First-principles data

MACE-MPA-0 (machine-learned potential) run on Zr₂MnCoSe₂ (zirconium manganese cobalt selenide) (R3m) finished: shear modulus (Hill average) = 31.84 GPa, Young's modulus (Hill average) = 89.66 GPa, elastic constant C11 = 202.3 GPa, elastic constant C12 = 140.9 GPa, elastic constant C13 = 140.3 GPa, elastic constant C33 = 210.5 GPa
SevenNet-0 (machine-learned potential) run on Nb-Cu compound Nb₇Cu₆ (R3̄m) finished: shear modulus (Hill average) = 40.97 GPa, Young's modulus (Hill average) = 113.7 GPa, elastic constant C11 = 209.2 GPa, elastic constant C12 = 143.2 GPa, elastic constant C13 = 131.0 GPa, elastic constant C33 = 306.4 GPa